Computed values

ZrCl4 on CH3-terminated Si(111), all top-layer Si dangling bonds capped by CH3, molecular adsorption, coverage 0.87 nm⁻² by RPBE-D3//r²SCAN+rVV10 (remark: not checked against measurements) => adsorbate binding energy Eb (more negative = stronger binding) -0.37 eV
CO2 adsorbed on the Rh (211) facet by rev-vdW-DF2 (remark: this method missed its lab check) => adsorption energy ΔE_ads (exothermic negative) -0.69 eV, formation energy E_f with respect to gaseous H2O, CH4 and H2 1.29 eV